LiYAsH in P4/nmm / DFT (r2SCAN) / distance to the next valence band 0.00 eV
Ta2Se3S in P-6m2 / r²SCAN+rVV10 / nearest neighbours (Ta–S) 2.50 Å / nearest neighbours (Ta–Se) 2.59 Å
Rh2NiSb in Pmmn / DFT (r2SCAN) / states at the Fermi level 0.72 per eV per atom
Li2MgPd2ZnGa2 in P-4m2 / DFT (r2SCAN) / wavelength (dip in reflectance) 480 nm / reflectance (dip in reflectance) 35 %
CaLa2BiO6 in R3 / DFT (r2SCAN) / electron density of states mass 15 m_e / effective density of conduction states at 300 K 1.5e+21 per cm³ / distance to the next conduction band of its spin 3.33 eV / hole mass 13 m_e / hole density of states mass 13 m_e / effective density of valence states at 300 K 1.2e+21 per cm³
Na3BiO(OH)4·2H2O in P-1 / r²SCAN+rVV10 / formation energy -1.33 eV per atom
π-thulium borate / r²SCAN shifted to the HSE06 gap / refractive index at long wavelengths 1.78 / electronic permittivity 3.15 / refractive index at 589 nm 1.79 / birefringence at long wavelengths 0.010 / birefringence at 589 nm 0.010 / Abbe number 73
Hf2Pd2In in P4/mbm / DFT (r2SCAN) / mean Bader basin volume (Hf) 14.3 Å³ / mean Bader basin volume (Pd) 21.7 Å³ / mean Bader basin volume (In) 22.6 Å³
ZrMn4Ge6 in Fmm2 / DFT (r2SCAN) / elastic constant (C11) 170 GPa / elastic constant (C12) 76.2 GPa / elastic constant (C13) 46.1 GPa / elastic constant (C22) 138 GPa / elastic constant (C23) 65.7 GPa / elastic constant (C33) 190 GPa
Co3NbO8 in Cc / r²SCAN+U / hole mass (at 12° from the normal to the bc plane) 3.2 m_e / hole mass (at 12° from c) 4.9 m_e / hole mass (along b) 9.2 m_e
Y3Rh2PdSn3 in P-62m / DFT (r2SCAN) / interband ε2 (3 eV) 17 / interband ε2 (5 eV) 8.0
BaNiTeO6 in P312 / r²SCAN+U / hole mass (in the ab plane) 7.9 m_e / hole mass (along c) 5.8 m_e
K2NaScO3 in Cmme / DFT (r2SCAN) / formation energy -2.27 eV per atom
Sr2Ga2Ge in C2/m / DFT (r2SCAN) / interband ε2 (3 eV) 12 / interband ε2 (5 eV) 5.8
U4RuPt in P1 / DFT (r2SCAN) / field gradient Vzz (Ru) 7.70 ×10²¹ V/m² / field gradient's asymmetry (Ru) 0.83 / quadrupole coupling size (Ru) 85.6 MHz / highest NQR line (Ru) 23.3 MHz
Co7Al12 in P-1 / DFT (r2SCAN) / volume 12.9 Å³ per atom